Computed values

WO3 in non-crystalline form, reaction W-O + H2S → W-SH + H-O of one molecule with one W-O bond, at one 1.93 Å bond picked as typical, with the attacked W bonded to 6 O, and the leaving O to 2 W at an angle of 109° to the bond; PBE0-D3(BJ) on r2SCAN+rVV10 geometries (remark: a learned potential made the glass; its cells are open ones, with large voids; the attacked bond doesn't fully break; a higher saddle may lie on the way); calculated E_g(Γ) at the transition state: 3.65 eV
amorphous InGaZnO4, reaction In-O + HF → In-F + H-O of one molecule with one In-O bond, at one 2.1 Å bond picked for a low product, with the attacked In bonded to 5 O, and the leaving O to 2 In and 2 Zn at angles of 101°, 119° and 128° to the bond; PBE0-D3(BJ) on r2SCAN+rVV10 geometries (remark: a learned potential made the glass); calculated gamma-point energy gap of the simulation cell before exposure to the molecule: 3.34 eV
TeO2 in non-crystalline form, reaction Te-O + HF → Te-F + H-O of one molecule with one Te-O bond, at one 1.89 Å bond picked for a low transition state, with the attacked Te bonded to 4 O, and the leaving O to 2 Te at an angle of 107° to the bond; PBE0-D3(BJ) on r2SCAN+rVV10 geometries (remark: a learned potential made the glass; the highest of 3 saddles); calculated E_g(Γ) at the transition state: 4.50 eV
amorphous SiC:H with a hydrogen content of 42 at.% (simulation cell Si40C44H60), reaction Si-CH3 + CH3OH → Si-OCH3 + CH4 of one molecule with one Si-CH3 bond, at one 1.89 Å bond picked as typical, with the attacked Si bonded to 4 C, and the leaving C to 3 H and 1 Si at angles of 111°, 111° and 112° to the bond; PBE0-D3(BJ) on r2SCAN+rVV10 geometries (remark: the glass is a bond-switching model); calculated gamma-point energy gap of the simulation cell before exposure to the molecule: 4.67 eV; calculated cell bandgap at the Γ point with the molecule adjacent, prior to reaction: 4.67 eV; calculated E_g(Γ) at the transition state: 4.65 eV; calculated HOMO–LUMO gap of the product cell at Γ: 4.67 eV